{"formula": "P3TeO9", "sg": "Cc", "xc": "r2SCAN meta-GGA", "width of the fully spin-polarized energy window below the VBM [eV]": 1.56, "CBM offset between the two spin channels [eV]": 1.57}
{"formula": "AgF6Pu", "sg": "R-3", "xc": "r2SCAN meta-GGA", "hole effective mass mh* in the (001) plane [m0]": 20, "hole effective mass along [001] [m0]": 6.9}
{"formula": "PdSc3Sn3", "sg": "C2/m", "xc": "r2SCAN meta-GGA", "mean net atomic charge of Sc from Bader analysis [e]": 1.49, "mean net atomic charge of Pd from Bader analysis [e]": -1.22, "mean net atomic charge of Sn from Bader analysis [e]": -1.08}
{"formula": "KRb2Se4U", "sg": "P2/m", "xc": "HSE06 hybrid DFT", "calculated smallest valence-to-conduction band separation at the same k-point [eV]": 1.79}
{"formula": "AuPd5Sn4", "sg": "Immm", "xc": "r2SCAN meta-GGA", "interband contribution to ε2 at 3 eV": 10, "interband contribution to ε2 at 5 eV": 6.6}
{"formula": "La2Se4SrY", "sg": "P2/m", "xc": "r2SCAN+rVV10", "minimum Y–Se interatomic distance [Å]": 2.93, "minimum La–Se interatomic distance [Å]": 3.01, "minimum Sr–Se interatomic distance [Å]": 3.01}
{"formula": "Cl3Cu3GdH6O6", "sg": "P-3m1", "xc": "r2SCAN shifted to the HSE06 gap", "lowest photon energy with direct absorption coefficient α_dir ≥ 1 μm⁻¹ [eV]": 4.03, "calculated absorption onset relative to the band gap [eV]": 0.06, "lowest photon energy with direct absorption coefficient α_dir ≥ 10 μm⁻¹ [eV]": 4.26, "α_direct at λ = 589 nm [per μm]": 0.00, "ideal solar cell efficiency for a 0.5 μm thick absorber with direct absorption only [%]": 0.0}
{"formula": "KTlSeO3", "sg": "P-3m1", "xc": "HSE06 hybrid DFT", "calculated band gap [eV]": 4.16}
{"formula": "GaPd4Si3Y2", "sg": "P-4m2", "xc": "r2SCAN meta-GGA", "Y 4d projected DOS at the Fermi level (states/eV per Y atom)": 0.73, "Pd 4d projected DOS at the Fermi level (states/eV per Pd atom)": 0.27, "Ga 4s projected DOS at the Fermi level (states/eV per Ga atom)": 0.035, "Ga 4p projected DOS at the Fermi level (states/eV per Ga atom)": 0.37, "Si 3p projected DOS at the Fermi level (states/eV per Si atom)": 0.43}
{"formula": "Ag2AuCl8Np", "sg": "P-1", "xc": "r2SCAN+U", "mean net atomic charge of Ag from Bader analysis [e]": 0.63, "mean net atomic charge of Au from Bader analysis [e]": 0.70, "mean net atomic charge of Np from Bader analysis [e]": 2.35, "mean net atomic charge of Cl from Bader analysis [e]": -0.54}
{"formula": "Cl2NpO2", "sg": "Pnma", "xc": "r2SCAN+U", "mean net atomic charge of Np from Bader analysis [e]": 2.80, "mean net atomic charge of O from Bader analysis [e]": -0.84, "mean net atomic charge of Cl from Bader analysis [e]": -0.56}
{"formula": "C26H30Cl2F2N4O2Pd", "sg": "P-1", "xc": "r2SCAN+rVV10", "zz component of the O electric-field-gradient tensor in its principal axis system [×10²¹ V/m²]": -15.6, "oxygen electric field gradient (EFG) asymmetry parameter": 0.08, "magnitude of e²qQ/h at the O site [MHz]": 9.69, "maximum oxygen nuclear quadrupole resonance (NQR) frequency [MHz]": 2.90, "zz component of the Cl electric-field-gradient tensor in its principal axis system [×10²¹ V/m²]": 19.4, "chlorine electric field gradient (EFG) asymmetry parameter": 0.28}